ωB97M-V/C-PCM//B3LYP-D4 with no outer waters run on aqueous equilibrium [TaO(OH)4(H2O)]⁻ + C6H6O2 ⇌ [TaO(C6H4O2)(OH)2(H2O)]⁻ + 2 H2O, ligand, in any protonation state: catecholate (remark: not checked against measurements, and ωB97M-V/SMD's mean absolute error on binding constants is 8.1 log units) finished: log10 equilibrium constant (25 °C) = 9.4
ωB97M-V/SMD//B3LYP-D4 with 12 explicit outer waters run on ligand-exchange equilibrium [Hf(OH)4(H2O)2] + H2O2 ⇌ [Hf(HO2)(OH)3(H2O)2] + H2O in water, ligand, in any protonation state: peroxide (remark: not checked against measurements, and ωB97M-V/SMD's mean absolute error on binding constants is 1.8 log units) finished: log10 equilibrium constant (25 °C) = 4.4, standard reaction free energy ΔG° at 25 °C = -24.9 kJ/mol
r2SCAN-D4/SMD//B3LYP-D4 with no outer waters run on complexation equilibrium VO2(H2O)4⁺ + C4H6O6 = VO2(C4H6O6)(H2O)3⁺ + H2O in aqueous medium, ligand, in any protonation state: L-tartrate (remark: not checked against measurements, and ωB97M-V/SMD's mean absolute error on binding constants is 8.1 log units) finished: log10 equilibrium constant (25 °C) = -3.8
PBE0-D3(BJ)/SMD//B3LYP-D4 with 12 explicit outer waters run on aqueous equilibrium [NbO(OH)4(H2O)]⁻ + C6H8O7 ⇌ [Nb(C6H5O7)(OH)3]⁻ + 3 H2O, ligand, in any protonation state: citrate (remark: not checked against measurements, and ωB97M-V/SMD's mean absolute error on binding constants is 1.8 log units) finished: log10 equilibrium constant (25 °C) = 12.8
LC-ωPBE-D3(BJ)/SMD//B3LYP-D4 with no outer waters run on ligand-exchange equilibrium [SbF2(OH)(H2O)2] + HF ⇌ [SbF3(H2O)2] + H2O in water (remark: not checked against measurements, and ωB97M-V/SMD's mean absolute error on binding constants is 8.1 log units) finished: log10 equilibrium constant (25 °C) = 6.2
ωB97M-V/C-PCM//B3LYP-D4 with no outer waters and a literature proton hydration energy run on the aqueous equilibrium [GeCl2(OH)2(H2O)] + Cl⁻ + H⁺ ⇌ [GeCl3(OH)] + 2 H2O (remark: not checked against measurements, and ωB97M-V/SMD's mean absolute error on binding constants is 8.1 log units) finished: log10 equilibrium constant (25 °C) = -0.5
ωB97M-V/SMD//B3LYP-D4 with 12 explicit outer waters plus a DLPNO-CCSD(T) correction found without them run on the aqueous equilibrium [SiO2(OH)2]²⁻ + HF ⇌ [SiO2F(OH)]²⁻ + H2O (remark: not checked against measurements, and ωB97M-V/SMD's mean absolute error on binding constants is 1.8 log units) finished: log10 equilibrium constant (25 °C) = 4.9
r2SCAN-D4/SMD//B3LYP-D4 with 12 explicit outer waters run on the aqueous equilibrium [NbO(OH)4(H2O)]⁻ + HF ⇌ [NbOF(OH)3(H2O)]⁻ + H2O (remark: not checked against measurements, and ωB97M-V/SMD's mean absolute error on binding constants is 1.8 log units) finished: log10 equilibrium constant (25 °C) = 3.7
r2SCAN-D4/SMD//B3LYP-D4 with no outer waters run on the aqueous equilibrium [Si(OH)4] + C4H6O5 ⇌ [Si(C4H4O5)(OH)2(H2O)] + H2O, ligand, in any protonation state: L-malate (remark: not checked against measurements, and ωB97M-V/SMD's mean absolute error on binding constants is 8.1 log units) finished: log10 equilibrium constant (25 °C) = -4.7
r2SCAN-D4/SMD//B3LYP-D4 with 12 explicit outer waters run on ligand-exchange equilibrium [Hf(OH)2(H2O)6]²⁺ + C3H4O4 ⇌ [Hf(C3H2O4)(H2O)6]²⁺ + 2 H2O in water, ligand, in any protonation state: malonate (remark: not checked against measurements, and ωB97M-V/SMD's mean absolute error on binding constants is 1.8 log units) finished: log10 equilibrium constant (25 °C) = 10.1
r2SCAN-D4/SMD//B3LYP-D4 with no outer waters run on aqueous-phase complexation reaction Hf(OH)4(H2O)2 + C6H6O2 ⇌ Hf(C6H4O2)(OH)2(H2O)2 + 2 H2O, ligand, in any protonation state: catecholate (remark: not checked against measurements, and ωB97M-V/SMD's mean absolute error on binding constants is 8.1 log units) finished: log10 equilibrium constant (25 °C) = 5.8
ωB97M-V/C-PCM//B3LYP-D4 with no outer waters run on ligand-exchange equilibrium [Ta(C6H4O2)(OH)3(H2O)] + C6H6O2 ⇌ [Ta(C6H4O2)2(OH)(H2O)2] + H2O in water, ligand, in any protonation state: catecholate (remark: not checked against measurements, and ωB97M-V/SMD's mean absolute error on binding constants is 8.1 log units) finished: log10 equilibrium constant (25 °C) = -1.7